DFT results

With DFT-r2SCAN, we obtain for an O vacancy with added 2 H near the interface of Al2O3 on In0.5Ga0.5As(110) (0.3 Å into the amorphous Al2O3 from interface 1, the upper (110) face of In0.5Ga0.5As against Al2O3) (remark: one site in one model; one charge is only metastable; the glass itself may hold the carrier; the same calculation in HSE06 missed its lab check) an E_t − E_v (+1/0), In0.5Ga0.5As of -0.20 eV.